DFT results

| formula | symmetry | system | theory | result |
|---|---|---|---|---|
| InAl3P4 | P-43m | Si on P's site, an ordered alloy | DD-RSH-CAM | distance between Si and its nearest neighbor Al in the +1 charge state 2.44 Å; distance of the Si atom from the lattice site, charge +1 0.29 Å; distance between Si and its nearest neighbor Al in the 0 charge state 2.43 Å; distance of the Si atom from the lattice site, charge 0 0.10 Å |
| InAl3As4 | No. 215 | Si-on-As substitution, alloy with an ordered atomic arrangement | DD-RSH-CAM | distance between Si and its nearest neighbor Al in the 0 charge state 2.44 Å; distance of the Si atom from the lattice site, charge 0 0.09 Å |